{"compound": "Zr4Au3In", "space_group": "#123", "method": "optB88-vdW", "calculated band gap [eV]": 0.00}
{"compound": "SrHfPtAs2", "space_group": "#119", "method": "vdW-DF2", "calculated band gap [eV]": 0.00}